Calculated properties

Formula	Symmetry	System	Functional	Remark	Result
gaseous BMe(NEtMe)	-	name: (ethylmethylamido)(methyl)boron	G0W0@ωB97X-D3(BJ)//ωB97X-D3(BJ)	not checked against measurements	binding energy of occupied level 7 (counted from the highest, with levels of like energy grouped) 14.0 eV; binding energy of occupied level 8 (counted from the highest, with levels of like energy grouped) 14.3 eV; binding energy of occupied level 9 (counted from the highest, with levels of like energy grouped) 14.9 eV; binding energy of occupied level 10 (counted from the highest, with levels of like energy grouped) 15.3 eV; binding energy of occupied level 11 (counted from the highest, with levels of like energy grouped) 16.1 eV; binding energy of occupied level 12 (counted from the highest, with levels of like energy grouped) 17.2 eV
GeSe glass	-	reaction Ge-Ge + NH3 → Ge-NH2 + H-Ge of one molecule with one Ge-Ge bond, for a typical Ge–Ge bond of 2.64 Å, with 2 Se and 1 Ge neighbors on the attacked atom and 2 Se and 2 Ge on the leaving atom, whose other bonds make angles of 109°, 111° and 131° with this bond	r2SCAN+rVV10	not checked against measurements; a learned potential made the glass; includes a lasting rearrangement of the glass	energy of the molecule beside the bond before it reacts (relative to the free gas and the empty glass) 0.37 eV
gaseous PH(SiH3)	-	name: hydrido(silyl)phosphorus	binary-encounter-Bethe (BEB) theory on G0W0 levels//ωB97X-D3(BJ)	not checked against measurements	total electron-impact ionization cross section at 10 eV 0.0431 Å²; total electron-impact ionization cross section at 12 eV 0.549 Å²; total electron-impact ionization cross section at 15 eV 2.02 Å²; total electron-impact ionization cross section at 20 eV 4.40 Å²; total electron-impact ionization cross section at 30 eV 7.41 Å²; total electron-impact ionization cross section at 50 eV 9.07 Å²
amorphous InGaO_x (In/Ga = 2/1)	-	O atom (bonded to 2 In and 1 Ga; 3.81 Å from the defect) at interstitial H (charge -1; as a hydroxyl; nearest metals Ga at 2.4 Å, In at 2.5 Å, In at 2.6 Å, In at 2.6 Å and In at 2.9 Å)	DFT (r2SCAN)	such values missed their lab check; a learned potential made the glass; it may ionize in a larger cell; metals trap two of the electrons, and in HSE06 such forms are almost never as stable as charge +1	quadrupole coupling C_Q of ¹⁷O 4.79 MHz; field-gradient asymmetry η 0.24
the reaction CFO* → CO* + F* on Rh(100)	-	-	rev-vdW-DF2	not checked against measurements	reaction energy (each species adsorbed separately) -0.74 eV
amorphous InGaO_x (In/Ga = 3/1)	-	O atom (bonded to 3 In and 1 Ga; 3.87 Å from the defect) at interstitial H (charge -1; as a hydroxyl; nearest metals In at 2.6 Å, In at 2.6 Å, In at 2.9 Å, In at 3.2 Å and In at 3.5 Å)	HSE06 on r2SCAN geometries	such values missed their lab check; a learned potential made the glass; metals trap two of the electrons, and in HSE06 such forms are almost never as stable as charge +1	quadrupole coupling C_Q of ¹⁷O 2.48 MHz
4H-silicon carbide	-	point defect Mg_Si, 4H stacking, defect charge -1, approximate C3v local symmetry	PBEsol at r2SCAN's lattice	-	mean distance from Mg to 3 C neighbours (for the defect's Mg, 96-site cell, one k-point) 2.081 Å
zircon-type hafnium orthosilicate	-	Si_Hf–Si_Hf center, charge state -2	DFT (r2SCAN)	such values missed their lab check	initial-state O 1s binding-energy shift from the perfect crystal (one atom 3.8 Å from the defect's centre, the higher in value of 2 sorts there) -1.55 eV; initial-state O 1s binding-energy shift from the perfect crystal (one atom 4.2 Å from the defect's centre) -1.97 eV
Mo₂C (dimolybdenum carbide)	Pbcn, orthorhombic	vacancy-assisted Bi migration, replacing molybdenum, paired with a molybdenum vacancy, axes a < c < b, rich limits from the pure elements or spontaneous vacancy formation, competing compounds not considered	PBEsol on r2SCAN geometries	the same calculation in r2SCAN missed its lab check; diffusion in real samples may be far faster	activation energy of diffusion with equilibrium vacancies (Mo-rich) 5.05 eV; activation energy of diffusion with equilibrium vacancies (C-rich) 4.74 eV
monoclinic P21/c polymorph of HfO₂ doped with yttrium (6.25% of metal sites, each cation plane normal to the polar phase's b axis filled before the adjacent one is started) and compensated by oxygen vacancies (1.56% of oxygen sites)	-	no external stress, supercell composition Hf₃₀Y₂O₆₃	hybrid DFT (HSE06)	-	mean static permittivity (at fixed strain) 16.9; lowest principal static permittivity (at fixed strain) 14.5; middle principal static permittivity (at fixed strain) 17.5; highest principal static permittivity (at fixed strain) 18.7
bare (111)-oriented aluminum surface	-	surface Al atom (bonded to 3 Al, and to 2 Cl and W of the adsorbate; 1.4 Å above the adsorbate-free surface's top heavy atom; one of 2 alike) beside the adsorbed product of the step WCl4* → WCl3* + Cl* (earlier: WCl5 dissociates at its bond to Cl), 0.91 nm⁻² coverage	PBEsol ΔSCF on r2SCAN+rVV10 geometries	its lab check passed, but had no case like this; the product may have lower forms	core-level Al 2p3/2 binding energy (from the Fermi level, calibrated to one measured line) 73.30 eV; core-level Al 2p3/2 binding-energy shift (relative to the substrate's own line) 0.66 eV
WC (tungsten carbide)	P-6m2, hexagonal	vacancy-assisted Ga migration, on the W sublattice, in a pair with one W vacancy	optB86b-vdW on r2SCAN geometries	not checked against measurements; activation energies built on it missed their lab check	migration barrier (within the (001) plane) 3.31 eV; upper bound on the migration barrier (in all three dimensions) 4.12 eV; top of the highest hop in which the guest moves (above the lowest guest-vacancy pair) 0.76 eV